First-principles data

1. MoSnTe4 (P2/m): MACE-MPA-0 (machine-learned potential) (remark: doubtful: it includes the strain energy of another functional's geometry) formation energy -0.11 eV per atom
2. Li2RhScO4 (P-3m1): DFT-PBEsol density 3.914 g/cm³, mean distance to the nearest neighbour 1.843 Å, lattice constant a 3.164 Å, lattice constant c 11.04 Å, mean distance from the Sc site to its 6 nearest neighbours 2.112 Å
3. BaCaRu2O6 (I-42m): MACE-MPA-0 (machine-learned potential) (remark: without LO-TO splitting) highest zone-center phonon 582 cm⁻¹
4. cubic BaZrO3 (Pm-3m): DFT-PBEsol computed smallest direct gap 3.283 eV; vs expt.: smallest direct gap 5.3 eV (cubic perovskite, Gamma-Gamma)
5. InGaPAs (R3m), (0001) in-plane biaxial strain of +0.75%: DFT (LDA) energy relative to the unstrained cell 1.087 meV/atom, mean in-plane stress, positive in tension 1.049 GPa
6. LaC6 (P63/mmc): MACE-MPA-0 (machine-learned potential) shear modulus (Hill average) 72.51 GPa, Young's modulus (Hill average) 194.7 GPa, elastic constant C11 530.4 GPa, elastic constant C12 41.90 GPa, elastic constant C13 71.00 GPa, elastic constant C33 433.7 GPa
7. Sn3Si3N8 (Pm), (010) in-plane biaxial strain of -1.2%: DFT-r2SCAN electron effective mass 0.31 electron masses
8. Fe7Ru (P-6m2): optB88-vdW density of states within about 0.2 eV of the Fermi level 1.193 states/eV per atom